With DFT-r2SCAN, we obtain for an O atom (bonded to 3 Ga; 2.99 Å from the defect) at an O vacancy holding two H (charge +2; as one H on metal and a hydroxyl; the missing O was bonded to 1 In, 1 Ga and 1 Zn; nearest metals Ga at 1.8 Å, In at 2.4 Å, Zn at 2.5 Å, Zn at 3.0 Å and Ga at 3.6 Å) in amorphous form of InGaZnO4 (remark: such values missed their lab check; a learned potential made the glass) a ¹⁷O QCC (C_Q) of 6.11 MHz and an EFG asymmetry parameter η of 0.29.
Calculations on an O atom (neighbours Ga at 1.85 Å (which has 4 O), Zn at 2.05 Å (5 O), In at 2.19 Å (4 O), In at 2.39 Å (6 O); 2.62 Å from the defect) at interstitial H (charge -1; as H on metal; nearest metals In at 1.8 Å, Zn at 2.0 Å, In at 2.8 Å, Ga at 2.9 Å and Zn at 3.2 Å) in amorphous multicomponent oxide with In, Ga and Zn cations in a mole ratio of 1:3:2 with DFT-r2SCAN (remark: such values missed their lab check; a learned potential made the glass; usually not the lowest form at this charge) yield a ¹⁷O QCC (C_Q) of -2.92 MHz and an EFG asymmetry parameter η of 0.34.